Simulation summary

| Compound | Case | Theory | Remark | Result |
|---|---|---|---|---|
| Si(100)-(2×1) with coadsorbed OH and H (one pair per dimer, all OH along one edge of the dimer row) | band of the O-H stretch of OH bonded to Hf and Si (one mode per cell) at the reacting site before the step O-H* + O-HfCl3* → (O)2HfCl2* + HCl (earlier: HfCl4 binds at O-H and loses Cl as HCl), lateral cell size 1.2 nm² | r2SCAN+rVV10 | - | d_avg of the bonds involved in the stretching mode 0.968 Å; Cartesian IFC between the bonded atoms in the bond direction 47.1 eV/Å² |
| a-SiO2 with 4.1 surface OH sites per nm² | band of the Si-Cl stretch of Cl bonded to Si (one mode per cell) at the reacting site after the step O-H* + SiMe3Cl → O-SiMe2Cl* + CH4, lateral cell size 1.5 nm² | DFT-PBEsol | one small patch, and a learned potential made the glass; the product may have lower forms | d_avg of the bonds involved in the stretching mode 2.107 Å |
| surface-hydroxylated α-Al2O3(0001) with bridge-bonded OH at an areal density of 15.3 nm⁻² | band of the C-C stretch of CH2 bonded to C and Ru (mixed with the C-C stretch of CH3 bonded to C; the lower in wavenumber of 2 such; one mode per cell) at the reacting site after the step Ru(dmbd)(CO)3 → Ru(dmbd)(CO)2* + CO (dmbd = 2,3-dimethylbutadiene), lateral cell size 1.4 nm² | rev-vdW-DF2 | the product may have lower forms | d_avg of the bonds involved in the stretching mode 1.441 Å |
| hydrogen-covered (100) face of Si0.5Ge0.5 (2×1 phase, one H bound to each dimer atom) | band of the Si-H stretch of SiH bonded to three Ge (one mode per cell) at the reacting site before the step Si-H* + Hf(NEtMe)4 → Si-Hf(NEtMe)3* + HNEtMe, lateral cell size 1.2 nm² | r2SCAN+rVV10 | one random arrangement of the alloy | d_avg of the bonds involved in the stretching mode 1.492 Å; Cartesian IFC between the bonded atoms in the bond direction 16.3 eV/Å² |
| NH2/NH-terminated β-Si3N4(0001) (6.0 NH2 nm⁻², 6.0 NH nm⁻²) | band of the C-C stretch of CH2 bonded to C and Si (mixed with the rock of CH3 bonded to C; the higher in wavenumber of 2 such; one mode per cell) at the reacting site after the step N-H* + Si(nPr)(OMe)3 → N-Si(nPr)(OMe)2* + MeOH, lateral cell size 1.5 nm² | rev-vdW-DF2 | the product may have lower forms | d_avg of the bonds involved in the stretching mode 1.535 Å |
| a-InGaZnO4 with 6.9 surface OH sites per nm² | band of the Ga-C stretch of CH3 bonded to Ga (one mode per cell) at the reacting site after the step O-GaMe2* + H2O → O-GaMe(OH)* + CH4 (earlier: GaMe3 binds at O-H and loses Me as CH4), lateral cell size 1.2 nm² | DFT-PBEsol | one small patch, and a learned potential made the glass; the product may have lower forms | d_avg of the bonds involved in the stretching mode 1.932 Å |
| hydroxylated monoclinic HfO2(001) (bridging OH density 7.6 nm⁻²) | band of the O-H stretch of hydrogen-bonded OH bonded to two Hf (the higher in wavenumber of 2 such; one mode per cell) at the reacting site after the step O-H* + MoO2Cl2 → O-MoO2Cl* + HCl, lateral cell size 1.1 nm² | r2SCAN+rVV10 | the product may have lower forms | d_avg of the bonds involved in the stretching mode 0.985 Å; Cartesian IFC between the bonded atoms in the bond direction 38.6 eV/Å²; hydrogen-bonding distance r(H···O) 1.85 Å |
| clean Al(111) | band of the symmetric Al-O stretch of O bonded to three Al (mixed with the motion of the slab's own bonds; one mode per cell) at the reacting site after the step MoO2Cl2 → MoOCl2* + O*, lateral cell size 1.1 nm² | DFT-PBEsol | the product may have lower forms | d_avg of the bonds involved in the stretching mode 1.837 Å |